Computed values

r²SCAN with semicore states run on amorphous In-Zn oxide (In:Zn = 1:5), O atom (bonded to 1 In and 3 Zn at 1.96 to 2.16 Å), defect-free, quenched sample 5 (remark: such values missed their lab check; a learned potential made the glass) finished: quadrupole coupling C_Q of ¹⁷O = 2.23 MHz